Computed values

| Formula | Symmetry | Functional | Bare plasma frequency ω_pl [eV] | Fermi-surface rms average of v_F [×10⁵ m/s] | ρ_0λ product [×10⁻¹⁶ Ω m²] | Minimum plasma energy ħω_p [eV] | Maximum plasma frequency [eV] | Best-axis ρλ [×10⁻¹⁶ Ω m²] |
|---|---|---|---|---|---|---|---|---|
| ZrPd2P2 | P-3m1 | r2SCAN meta-GGA | 5.71 | 5.61 | 9.16 | 5.50 | 6.11 | 8.21 |
| Zr6Zn5In | Immm | r2SCAN meta-GGA | 2.45 | 2.83 | 25.9 | 2.06 | 2.72 | 21.3 |
| Y2AuIn | P4/mmm | r2SCAN meta-GGA | 4.34 | 5.40 | 15.7 | 4.26 | 4.49 | 13.8 |
| Ti4Mn2Zn3C3 | C2/c | r2SCAN meta-GGA | 2.50 | 2.87 | 25.0 | 1.39 | 3.03 | 18.1 |
| CaZn2Sn2 | P4/nmm | r2SCAN meta-GGA | 4.75 | 10.1 | 24.1 | 1.58 | 5.70 | 17.0 |
| NbFeRh2 | P4/mmm | r2SCAN meta-GGA | 5.02 | 5.27 | 11.7 | 4.89 | 5.27 | 10.6 |
| HfNb3Co8 | P3m1 | r2SCAN meta-GGA | 2.36 | 1.98 | 19.1 | 2.14 | 2.47 | 18.3 |
| Au3GaSb | P21/m | r2SCAN meta-GGA | 5.26 | 8.89 | 16.6 | 3.41 | 6.34 | 12.4 |
| CaAu4Ge2 | C2/m | r2SCAN meta-GGA | 4.14 | 8.68 | 26.1 | 3.06 | 4.98 | 19.5 |
| LaCm2N3 | C2/m | r2SCAN meta-GGA | 1.28 | 3.97 | 125 | 1.26 | 1.32 | 120 |
| Sc4Ru3Ir | I4/mmm | r2SCAN meta-GGA | 6.72 | 7.05 | 8.17 | 6.54 | 6.81 | 7.92 |
| Sr6PdAg2 | P21/c | r2SCAN meta-GGA | 1.82 | 2.75 | 44.2 | 1.75 | 1.88 | 42.2 |